Calculated properties

1. NbTe4 (space group P4/mcc): r²SCAN+rVV10 calculated band gap 0.00 eV; vs observed: band gap 0 eV (metallic, no gap)
2. Ga2GeSe (space group I-42d): r²SCANh ε_s 14.7
3. CaLaCrVO6 (space group Pc), element: V: PBEsol+U+V mean linear-response U 6.43 eV, average intersite interaction V with the ligands from linear-response theory 1.14 eV, d character of the VBM (PBEsol+U+V) 20 %
4. chalcopyrite MgSiAs2, temperature: 300, grain: 20: Boltzmann equation in PBEsol average lattice thermal conductivity at room temperature from the Boltzmann transport equation (PBEsol) 11.51 W/(m K), lattice thermal conductivity along the least conductive direction at room temperature (BTE, PBEsol) 10.90 W/(m K), ratio of κ_ph in the most conductive direction to that in the least conductive (300 K, Boltzmann equation, PBEsol) 1.08, mean frequency-normalised phonon broadening at room temperature from Boltzmann transport with the PBEsol functional 0.70 %, fraction of lattice thermal conductivity due to wave-like tunneling at room temperature from the Boltzmann transport equation with PBEsol 1.00 %, mean phonon thermal conductivity κ_ph at room temperature and 20 nm grain size from the Boltzmann transport equation with PBEsol force constants 2.98 W/(m K)
5. Ti2V (space group I4/mmm): DFT-r2SCAN maximum local magnetic moment 2.16 μB, magnetic polarization J 0.00 T, magnitude of the spin polarization at the Fermi level 0.00 %, energy gain of the FM state over the most stable alternative spin configuration -190 meV per magnetic atom
6. MgHg3S4 (space group I-42m), temperature: 900, bands: hse06, carriers: holes, doping: 19: AMSET without the carriers' screening of phonons (r²SCAN's bands fitted to HSE06's, with spin-orbit coupling) μ_h (AMSET, 900 K) 3 cm² V⁻¹ s⁻¹, μ_h (AMSET, 900 K, second-best axis) 3 cm² V⁻¹ s⁻¹, relative contribution of polar optical phonons to hole scattering in the pure crystal at 900 K 93 %, inverse hole lifetime due to polar phonons in the impurity-free crystal at 900 K 507.7 per ps, hole mobility at p = 10¹⁹ cm⁻³ and 900 K (AMSET) 3 cm² V⁻¹ s⁻¹, AMSET electrical conductivity at 900 K for a hole concentration of 10¹⁹ cm⁻³ 5 S/cm
7. Ba3IrO6 (space group C2/m): DFT-HSE06 calculated E_g^dir 2.05 eV, calculated band gap in the presence of spin-orbit coupling 1.82 eV
8. Ca3SnTe4 (space group R-3m): DD-r²SCANH with spin-orbit coupling calculated band gap 1.97 eV
9. MgCd2Te3 (space group Cc), bands: hse06, direction: fastest, kelvin: 300, field: 100, length: 50, mass: 0.16: ensemble Monte Carlo (on r²SCAN's valleys corrected by HSE06, with an input set by hand) (remark: with an input chosen by hand) average electron velocity over the first 50 nm at 100 kV/cm 2.52 10⁷ cm/s, MC-simulated electron mobility μ_n along the applied field 510 cm² V⁻¹ s⁻¹
10. La2Pd2O7 (space group Fd-3m), temperature: 300: Boltzmann equation in the hybrid HSE06 mean phonon thermal conductivity at room temperature from Boltzmann transport with the HSE06 hybrid functional 9.12 W/(m K), lattice thermal conductivity along the least conductive direction at room temperature (BTE, HSE06) 9.12 W/(m K), max/min LTC anisotropy at room temperature (DFT-HSE06 + BTE) 1.00, phonon ⟨Γ/ω⟩ at room temperature (HSE06, BTE) 1.50 %, ratio of coherences' conductivity κ_C to total lattice thermal conductivity at room temperature (Boltzmann equation, HSE06) 6.03 %
11. Cr2GeSeO8 (space group Cmmm): r²SCAN+U modulus of elasticity in shear 128 GPa, Young's modulus (Y) 325 GPa
12. orthorhombic YF3 (space group Pnma): Boltzmann equation in r²SCAN proportion of κ_L due to wave-like phonon tunnelling at room temperature (Boltzmann equation, r2SCAN) 12.00 %, ratio of largest to smallest principal lattice thermal conductivity at room temperature from the phonon Boltzmann equation at the r²SCAN level 1.57, minimum over directions of the lattice thermal conductivity κ_l at room temperature from r2SCAN Boltzmann transport 3.18 W/(m K), mode-averaged phonon linewidth normalized by frequency at room temperature with the r2SCAN meta-GGA 2.5 %, r2SCAN BTE lattice thermal conductivity at room temperature, averaged over x, y and z 4.38 W/(m K)
13. YTh3 (space group C2/m): r²SCAN+rVV10, from the optical spectrum Drude plasma energy ħω_p 5.08 eV
14. KCuS (space group Pnma), (101) slab: DFT-r2SCAN surface energy 0.27 J/m2
15. Al2SbAs (space group P-4m2): r²SCAN+rVV10 density ρ 4.03 g cm⁻³, formation energy with respect to competing phases 37 meV/atom, cohesive energy of the solid 3.72 eV atom⁻¹
16. PbS2 (space group R-3m): Boltzmann equation in r²SCAN+rVV10 proportion of κ_L due to wave-like phonon tunnelling at room temperature (Boltzmann equation, r2SCAN) 3.67 %, r2SCAN BTE mode-averaged phonon linewidth normalized by frequency at room temperature 3.52 %, mean phonon thermal conductivity κ_ph at room temperature calculated using r2SCAN with van der Waals corrections 3.8 W/(m K)